Formula; Space group; System; Functional; Remark; Result
HfO2; Pca21; Mg on Hf's site next to Zr on Hf's site; HSE06; the host may rearrange around Mg_Hf(0); association energy (neutral defects, positive = bound) 0.53 eV
Rb2PtCl6; Fm-3m; Pt_i; HSE06; -; "double acceptor level (−/2−) above E_v 2.94 eV; double acceptor level (−/2−) below E_c 0.22 eV"
RbLi6(BO3)2F(1 0 0) slab; Pnma; Li4O2-terminated, with F beneath; r2SCAN; -; surface formation energy 0.79 J m⁻²
LaCu0.375Ga0.625O3; R-3c; disordered solid solution; r2SCAN; The cell didn't keep the structure that is given, since the atoms of one kind of site moved 0.19 Å together, so its values are those of a distorted form; "mean Cu–O bond distance in the given structure 1.98 angstrom; mean Ga–O bond distance in the given structure 1.97 angstrom"
Ba2VN3; Cmce; Va_Ba, site 8f at 0 0.06 0.15, in the growth that favours it most; r²SCAN with HSE06 band edges; further charges may be stable; defect formation energy with E_F halfway between the VBM and CBM 2.14 eV
PdGeO4; C2/m; Va_Pd; r²SCAN+rVV10 with HSE06 band edges; -; "number of unpaired electrons in the +2 charge state 0.00; number of unpaired electrons in the +1 charge state 1; number of unpaired electrons in the 0 charge state 2; number of unpaired electrons in the -1 charge state 3; number of unpaired electrons in the -2 charge state 2"
Cd2SnSiP4; I-4; Tm_Cd, site 2c at 0 0.5 0.25, in the growth that favours it most; r²SCAN with HSE06 band edges; -; "defect formation energy ΔH_D,q (q = +1, E_F = E_V) 0.56 eV; defect formation energy ΔH_D,q (q = 0, E_F = E_V) 2.40 eV; defect formation energy ΔH_D,q (q = -1, E_F = E_V) 4.28 eV; defect formation energy ΔH_D,q (q = -2, E_F = E_V) 6.58 eV; defect formation energy ΔH_D,q (q = -3, E_F = E_V) 8.89 eV"
Na2Sb4O7; C2/c; F on O's site, site 8f at 0.14 0.14 0.49, in the growth that favours it most; r²SCAN with HSE06 band edges; -; "defect formation energy ΔH_D,q (q = +1, E_F = E_V) -1.25 eV; defect formation energy ΔH_D,q (q = 0, E_F = E_V) 1.78 eV; defect formation energy ΔH_D,q (q = -1, E_F = E_V) 4.54 eV"